DFT results

Rh2SiBi in Pmc21, no. 26 | DFT (r2SCAN) | interband part of Im ε(ω) at a photon energy of 3 eV: 16 | interband part of Im ε(ω) at a photon energy of 5 eV: 11
Al2NiLu in Cmcm, no. 63 | DFT (r2SCAN) | interband part of Im ε(ω) at a photon energy of 3 eV: 12 | interband part of Im ε(ω) at a photon energy of 5 eV: 8.5